Computed values

| formula | system | method | remark | E_removal (easiest site found, any ligands from the surface) [eV] |
|---|---|---|---|---|
| clean Ru(0001) surface after uptake of 4.0 Br atoms/nm² | removal of one surface atom as Ru(g), 0.76 nm² surface cell | rev-vdW-DF2//r2SCAN+rVV10 | not checked against measurements; an upper bound | 8.59 |